Simulation summary

NiAg5Al2 in #123 was studied in DFT-r2SCAN, where its resistivity at 300 K of a square wire 8 nm wide in r2SCAN equals 18.1 μΩ cm.

Within DFT-r2SCAN, HfSiOTe3 in #65 is found to have a magnetic moment of 0.00 μB per atom.

Y3InN2 in #194 was studied in rev-vdW-DF2, where its magnetic moment equals 0.00 μB per atom.

Within r2SCAN+U, with HSE06's ε∞, Na2MgMnF6 in Pna21 is found to have a highest vibration at Γ, with the longitudinal shift of 552 cm⁻¹ and a polar coupling factor 1/ε∞ − 1/ε0 of 0.400.

CaBiFeTiO6 in #146 was studied in r2SCAN+U, where its density equals 6.26 g/cm³.

K6NaCaSc(CN2)6 in #10 was studied in DFT-HSE06, where its lattice thermal conductivity in its best direction at 300 K by the Boltzmann equation in HSE06 equals 1.36 W/(m K).

MnZnP7 in #1 was studied in DFT-r2SCAN, where its static dielectric constant equals 21.4.

Within DFT-r2SCAN, KYHf3CN4 in R-3m is found to have a magnetic moment of 0.00 μB per atom.

Within DFT-r2SCAN, BiGaO2 in R-3m is found to have a mean ε2 of the transitions between bands from 800 to 2500 nm of 0.5, a mean absorption of a small sphere in water from 700 to 1350 nm of 3.0 μm² per μm³ and a mean absorption of a small sphere in water from 400 to 700 nm of 19.2 μm² per μm³.

Nb2N3 in #62 was studied in DFT-r2SCAN, where its magnetic moment equals 0.00 μB per atom.

Within Boltzmann equation in r2SCAN+U, TiTaVO6 in #102 (temperature: 300) (remark: without scattering by spins) is found to have a mean lattice thermal conductivity in r2SCAN+U at 300 K of 4.96 W/(m K), a lattice thermal conductivity in its worst direction at 300 K by the Boltzmann equation in r2SCAN+U of 4.78 W/(m K) and a ratio of the best direction's lattice thermal conductivity to the worst's at 300 K by the Boltzmann equation in r2SCAN+U of 1.12.

Within HSE06, on the structure from r2SCAN+U, of the electrons alone, at long wavelengths, FeMoO3 in #148 is found to have a refractive index of 2.865 and a birefringence of 0.308.

Within DFT-r2SCAN, Cs3Ge in #217 (wavelength: 555, thickness: 200) is found to have a least plasma energy over polarisations of 1.53 eV, a ratio of the second-greatest to the greatest of the three principal plasma energies of 1, a width of the clear window above the lowest plasmon of 0.00 eV, a reflectance at 555 nm of 10 %, a plasmonic quality −ε1/ε2 at 555 nm of 0.00 and a lightness L* of 38.

Within TASK, TaO(AsO4) in #9 is found to have a theoretical excess of the least direct gap over the band gap in TASK of 0.05 eV.

The (011) surface of HOF in P212121 was studied in r2SCAN+rVV10, where its ionization energy equals 8.40 eV.

Within DFT-r2SCAN, NdPt2B2C in #139 is found to have a bulk modulus of 210 GPa.

Within strained cells' levels (r2SCAN, without spin-orbit coupling), Ag3TaSe4 in #215 (temperature: 900, bands: hse06, carriers: electrons, doping: 19) is found to have an electrons' deformation potential of 2.7 eV.

Pt2CuSn2 in #164 was studied in r2SCAN+rVV10, where its volume equals 18.4 Å³ per atom.

CoTiSe in R3m was studied in DFT-r2SCAN, where its density equals 6.83 g/cm³, its energy above competing phases equals 433 meV/atom, its cohesive energy equals 4.41 eV/atom and its states at Fermi level equals 0.27 per eV per atom.

Within DFT-r2SCAN, the (111) surface of Cs2LiScF6 in Fm-3m (remark: perhaps lowered by a distortion) is found to have a surface energy of 0.53 J/m².

Within r2SCAN+rVV10, from the elastic constants, ScAsS3 in #62 is found to have a longitudinal sound speed of a polycrystal of 3.90 km/s, a shear sound speed of a polycrystal of 2.62 km/s and a Debye temperature from the elastic constants of 292 K.

Within DFT-HSE06, Ag2V2Te3 in P63/mmc is found to have a theoretical least direct gap of 1.95 eV.

Ti4RhN2 in #139 was studied in DFT-PBEsol, where its formation energy equals -1.38 eV per atom.

Within r2SCAN+U, FeAl3O6 (01-15) in #146 is found to have a surface energy of 1.94 J/m².

Within DFT-HSE06, HfSi2O3N2 in Pbam (temperature: 300, grain: 20) is found to have a lattice thermal conductivity in its best direction at 300 K by the Boltzmann equation in HSE06 of 50.92 W/(m K), a mean lattice thermal conductivity with one isotope of each element at 300 K by the Boltzmann equation in HSE06 of 29.28 W/(m K), a share of the heat-carrying phonons' scattering that is by four-phonon collisions at 300 K by the Boltzmann equation in HSE06 of 8.5 %, a free path beyond which half of the heat is carried at 300 K by the Boltzmann equation in HSE06 of 110.5 nm, a lattice thermal conductivity along a at 300 K by the Boltzmann equation in HSE06 of 19.35 W/(m K) and a lattice thermal conductivity along b at 300 K by the Boltzmann equation in HSE06 of 16.82 W/(m K).

MoZn2 (10-10) in #194 was studied in DFT-r2SCAN, where its surface energy equals 2.03 J/m².

Fe4RuSi5 (105) in #123 (spin polarization neglected) was studied in DFT-r2SCAN, where its work function equals 4.95 eV.

BaTa4O6 in #123 was studied in DFT-r2SCAN, where its density equals 11.10 g/cm³, its energy above competing phases equals 18 meV/atom, its cohesive energy equals 7.30 eV/atom and its states at Fermi level equals 0.17 per eV per atom.

Within r2SCAN+rVV10, from the Fermi surface, Li2IrSi3 in #194 is found to have a mean plasma frequency of 4.15 eV.

BeAl4 in I4/m (spin-orbit: if heavy) was studied in linear response in r2SCAN, where its electron-phonon coupling λ equals 0.54.

Rb7Na3Er4(IO3)F21 in #146 was studied in r2SCAN+rVV10, where its density equals 4.76 g/cm³.

HfTa3N4 (11-20) in #187 was studied in DFT-r2SCAN, where its work function equals 4.51 eV.